Calculated properties

| Compound | Space group | Functional | Result |
|---|---|---|---|
| Mn6Ir2N | P4/mmm | r²SCAN | volume 13.0 Å³/atom |
| Li2MgGeS4 | I-4 | r²SCAN | volume 20.9 Å³/atom |
| Na2NbF7 | C2 | GGA-PBE | magnetic moment 0.00 μB/atom |
| Cs2PbSeBr6 | I4/m | HSE | calculated band gap 1.74 eV |